* amorphous SiO2 network, reaction Si-O + H2 → Si-H + H-O of one molecule with one Si-O bond, unreacted host alone, at one 1.62 Å bond selected for a low saddle-point energy, between the attacked Si (bonded to 4 O) and the leaving O (bonded to 2 Si, bond angle 132°): r2SCAN+rVV10 (remark: a learned potential made the glass) partial charge of the attacked silicon from Bader analysis 3.27 e, Bader charge of the leaving oxygen -1.63 e
* TiN (Fm-3m, no. 225), pure shear stress on the (110) plane in the [1-10] direction: DFT (r2SCAN) Cauchy shear stress τ under 1.4% shear deformation 3.48 GPa, Cauchy shear stress τ under 3.5% shear deformation 8.44 GPa, Cauchy shear stress τ under 7% shear deformation 16.1 GPa, Cauchy shear stress τ under 10.5% shear deformation 23.0 GPa
* homogeneous gas reaction TaBr5 + H → TaBr4 + HBr (abstraction by H): r2SCAN-D4//ωB97X-D3(BJ) (remark: the same calculation in ωB97M-V missed its lab check on transition metals' reaction enthalpies; strong spin-orbit coupling is left out) ΔH_r(T = 298 K) -79.7 kJ/mol
* aqueous species Zr(H2PO4)(OH)(H2O)6²⁺, dodecahedral, singlet, ligand bound by 1 phosphoryl O, protonated at phosphoryl O ×2; ligand, in any protonation state: phosphate: ωB97M-V/SMD//B3LYP-D4 with no outer waters intrinsic atomic orbital (IAO) charge of the Zr atom 1.79 e, intrinsic atomic orbital (IAO) charge of the H2PO4 ligand -0.60 e, mean IAO fragment charge per aquo ligand 0.20 e, sum of IAO atomic charges over the OH ligand -0.40 e, charge of the most positive hydrogen atom in the intrinsic atomic orbital basis 0.446 e
* monoclinic HfO2 (P21/c), Sr on Hf's site, with the pure elements as reservoirs: rev-vdW-DF2 with HSE06 band edges (remark: not checked against measurements) formation energy ΔE_f with the Fermi level at the center of the bandgap 4.33 eV, q minimizing the formation energy E_f(q) at E_F = E_g/2 above the VBM -2 e
* amorphous In-Ga mixed oxide with a molar In-to-Ga ratio of 2:1, O atom (bonded to 3 In; to 3 In and 1 Ga without the defect; 3.97 Å from the defect) at interstitial H (charge -1; as H on metal; nearest metals In at 1.9 Å, Ga at 2.4 Å, In at 2.6 Å, Ga at 2.9 Å and In at 3.0 Å): LAK on r2SCAN geometries (remark: such values missed their lab check; a learned potential made the glass; usually not the lowest form at this charge) ¹⁷O quadrupolar coupling constant C_Q 1.65 MHz
* the reaction CH3CHC* → CH2CHC* + H* on Si-terminated ZrSi2(021) (axes c < a < b): harmonic transition-state theory on optB88-vdW//rev-vdW-DF2 (remark: the same calculation in rev-vdW-DF2 missed its lab check on barriers) log10 of the forward rate coefficient in s⁻¹ at 200 °C 2.1, log10 of the forward rate coefficient in s⁻¹ at 300 °C 3.9, log10 of the forward rate coefficient in s⁻¹ at 400 °C 5.1, log10 of the reverse rate constant in s⁻¹ at 300 °C, per site at unit coverages 1.0
* amorphous multicomponent oxide with In, Ga and Zn cations in a mole ratio of 2:2:1, O atom (bonded to 2 In and 2 Ga; 2.41 Å from the defect) at interstitial H (charge -1; as H on metal; nearest metals In at 2.0 Å, Ga at 2.1 Å, In at 2.2 Å, Ga at 2.6 Å and Ga at 3.0 Å): DFT (r2SCAN) (remark: such values missed their lab check; a learned potential made the glass; usually not the lowest form at this charge) ¹⁷O quadrupolar coupling constant C_Q 2.63 MHz, EFG tensor asymmetry 0.73
* H-passivated 4H-SiC(11-20), neutral Al atom on Si's site, in-plane supercell area 1.07 nm²: RPBE//r2SCAN+rVV10 (remark: r2SCAN+rVV10 missed its lab check) segregation energy from the fifth atomic layer to the top atomic layer (negative if favourable) 0.40 eV, segregation energy from the fifth atomic layer to the second atomic layer (negative if favourable) 0.10 eV, segregation energy from the fifth to the third atomic layer (negative if favorable) 0.00 eV, segregation energy from the fifth atomic layer to the fourth atomic layer (negative if favourable) 0.00 eV, segregation energy from the fifth atomic layer to the top atomic layer, with that site's H gone to the gas as ½ H2 (negative if favourable) -0.62 eV
* the aqueous cleavage of the Si-C bond of Si(OH)3-CH2SiH3 (a cluster model of SiC or SiCO) by HF, 3 further explicit waters, etchant at 1 mol/L, dissociative path: PBE0-D3(BJ)/SMD//B3LYP-D4 (remark: this method missed its lab check; the change with temperature is unreliable) log₁₀(k_TST/s⁻¹) per bond (80 °C, [etchant] = 1 M) -10.7
* the reaction Ru(OH)* → Ru* + OH* on Ru(10-15): rev-vdW-DF2 (remark: this method missed its lab check) activation barrier relative to the adsorbed reactant 0.54 eV
* β-Si3N4 (P63/m), Si on N's site, charge +2, spin 1/2, on the N site with 3 Si at a mean 1.73 Å, about C1 symmetry, nucleus: Si with 3 N at 1.69 to 1.72 Å and 1 Si at 2.21 Å, 2.21 Å from the atom with the most spin: PBEsol on HSE06 geometries spin-up minus spin-down electron count in the atom's Voronoi cell 0.026 electrons